Computed values

r2SCAN gives a Sb_{Se} center in Zn4S2SeTe (I-4, tetragonal) (1 in 5) a calculated largest eigenvalue gap in the neighborhood of the Fermi level of 1.321 eV and a calculated energy separation between the highest filled and lowest empty states of 0.353 eV.
TPSS predicts that a V_{Se} (q = 0) center (3-fold site) in a sheet of Mg2Al2S2Se3 (36-atom cell) has an ionization potential (IP) of 4.87 eV.